1. Ba$_{2}$AlRuO$_{6}$ (space group R$\bar{3}$m): r2SCAN average second-order on-site IFC of Ba atoms 109 N/m, average second-order on-site IFC of Al atoms 256 N/m, average second-order on-site IFC of Ru atoms 577 N/m, average second-order on-site IFC of O atoms 186 N/m
2. Ba$_{2}$Ca$_{2}$Sb$_{2}$O (space group I4/mmm), hole transport: HSE06+SOC Seebeck coefficient α for a doping density of 1e+18/cm³ at 900 K 410 uV/K, Seebeck coefficient α for a doping density of 1e+19/cm³ at 900 K 319 uV/K, Seebeck coefficient α for a doping density of 1e+20/cm³ at 900 K 145 uV/K, Seebeck coefficient α for a doping density of 1e+21/cm³ at 900 K 70 uV/K
3. BaSr$_{2}$Cr$_{2}$O$_{8}$ (space group C2): HSE06 clamped-ion dielectric permittivity ε(∞) 3.72, real part of the refractive index 1.93, refractive index anisotropy (Δn) 0.014, normal-incidence reflectivity from ε$_{∞}$ 0.101, electronic polarizability volume 21.1 Å³ per formula unit
4. ZnBeSe$_{2}$ (space group P3m1), 300 K: r2SCAN frequency at 50% cumulative lattice thermal conductivity for 100 nm grains 83 cm⁻¹, frequency at 90% cumulative lattice thermal conductivity for 100 nm grains 155 cm⁻¹
5. MgSnAsP (space group I2$_{1}$2$_{1}$2$_{1}$): r2SCAN+rVV10 lattice vibrational free energy at 50 K 37 meV atom⁻¹, lattice vibrational free energy at 100 K 34 meV atom⁻¹, lattice vibrational free energy at 200 K 16 meV atom⁻¹, lattice vibrational free energy at 298 K -11 meV atom⁻¹, lattice vibrational free energy at 600 K -137 meV atom⁻¹, lattice vibrational free energy at 1000 K -363 meV atom⁻¹
6. Na(N$_{2}$H$_{4}$)$_{2}$(BH$_{4}$) (space group Cc): r2SCAN clamped-ion dielectric permittivity ε(∞) 2.34, phonon contribution to the static permittivity 2.38, real part of the refractive index 1.53, refractive index anisotropy (Δn) 0.018, normal-incidence reflectivity from ε$_{∞}$ 0.044, electronic polarizability volume 11.0 Å³ per formula unit
7. Pr3Si6N11 (space group P4bm): r2SCAN constant-volume specific heat capacity at 298 K 0.416 J/(g K)
8. YScO2Te (space group P21/m): HSE06+SOC intrinsic conductivity normalised by the relaxation time τ at 900 K 4.9e-05 ×10¹⁸ per Ω m s
9. AlSe (space group P6$_{3}$/mmc): r2SCAN+rVV10 and r2SCAN mean energy of the longitudinal polar phonons 42 meV
10. NbCoSi (space group Pnma): r2SCAN critical temperature T$_{c}$ (Coulomb pseudopotential μ* = 0.10) 0.00 K, critical temperature T$_{c}$ (Coulomb pseudopotential μ* = 0.16) 0.00 K
11. BiAlO3 (space group R-3), at 600 K: r2SCAN+rVV10 median free path of the heat carriers 37 nm, median speed of heat-carrying phonons 2.6 km s⁻¹, median heat-carrier lifetime 13 ps
12. Y$_{6}$NiSi$_{2}$S$_{14}$ (space group P3), 600 K: r2SCAN median free path of the heat carriers 18 nm, median speed of heat-carrying phonons 3.1 km s⁻¹, median heat-carrier lifetime 4.6 ps
13. Sr$_{6}$Sc$_{2}$Al$_{4}$O$_{15}$ (space group C2), 300 K: r2SCAN 50% quantile of the κ$_{L}$-weighted phonon frequency distribution 48 cm⁻¹, 90% quantile of the κ$_{L}$-weighted phonon frequency distribution 313 cm⁻¹
14. Sr4Hf3SnO12 (space group P-1): r2SCAN Sr RMS displacement per axis at 0 K 0.041 Å, Hf RMS displacement per axis at 0 K 0.027 Å, Sn RMS displacement per axis at 0 K 0.028 Å, O RMS displacement per axis at 0 K 0.059 Å
15. Cr$_{5}$Ge$_{3}$ (space group I4/mcm): r2SCAN α$_{V}$/3 at 300 K 18.1 ppm/K, fully quasi-harmonic thermal expansion coefficient at 300 K 19.7 ppm/K, electronic thermal expansion coefficient α$_{el}$ -0.1 ppm/K, Gruneisen constant at 300 K 1.61, (∂P/∂T)_V at 300 K 4.3 MPa/K, zero-point volume expansion 0.69 % of volume
16. Ca$_{8}$P$_{5}$Cl (space group I$\bar{4}$), 300 K: r2SCAN a-axis phonon thermal conductivity κ$_{ph}$ 1.8 W m-1 K-1, κ$_{lat}$ (b axis) 1.8 W m-1 K-1, phonon thermal conductivity parallel to c 2.1 W m-1 K-1
17. ordered In$_{0.5}$Ga$_{0.5}$N (space group I$\bar{4}$2d): r2SCAN (remark: signs depend on the cell's orientation) piezoelectric modulus d$_{14}$ 4.4 pC/N, piezoelectric modulus d$_{36}$ 5.2 pC/N
18. Mg$_{2}$CoF$_{6}$ (space group R3): r2SCAN+U first moment of the normalized magnesium partial phonon density of states 347 cm⁻¹, first moment of the normalized cobalt partial phonon density of states 218 cm⁻¹, first moment of the normalized fluorine partial phonon density of states 305 cm⁻¹
19. Ba5Dy8Zn4O21 (space group I4/m): r2SCAN upper limit of the phonon spectrum 610 cm⁻¹, highest zone-centre LO frequency 602 cm⁻¹, centroid of the phonon DOS 270 cm⁻¹, Debye temperature from the mean phonon frequency 519 K, width of the largest phonon bandgap 0 cm⁻¹, zero-point vibrational energy 50.3 meV atom⁻¹
20. RbZn(HSeO3)2Cl (space group P2/c), electrons: HSE06+SOC maximum PF/τ at 300 K 4.1 ×10¹⁰ W/(m K² s), maximum PF/τ at 600 K 8.5 ×10¹⁰ W/(m K² s), maximum PF/τ at 900 K 13 ×10¹⁰ W/(m K² s)
21. γ-In2Se3 (space group P61): r2SCAN+rVV10 first moment of the normalized indium partial phonon density of states 119 cm⁻¹, first moment of the normalized selenium partial phonon density of states 140 cm⁻¹
22. RbTlO2 (space group R-3m), electrons: r2SCAN+SOC Seebeck coefficient α for a doping density of 1e+18/cm³ at 600 K -435 uV/K, Seebeck coefficient α for a doping density of 1e+19/cm³ at 600 K -243 uV/K, Seebeck coefficient α for a doping density of 1e+20/cm³ at 600 K -88 uV/K
23. SrAg$_{2}$V$_{4}$O$_{12}$ (space group P4/nbm): r2SCAN Ag RMS displacement per axis at 0 K 0.047 Å, Sr RMS displacement per axis at 0 K 0.041 Å, V RMS displacement per axis at 0 K 0.042 Å, O RMS displacement per axis at 0 K 0.065 Å
24. Y5Ge4 (space group Cmce), at 600 K: r2SCAN 3rd-order/2nd-order force ratio in percent for thermal displacements with classical statistics 23, four-phonon scattering as a percentage of all scattering of heat-carrying phonons 15, off-diagonal contribution to lattice thermal conductivity in percent 25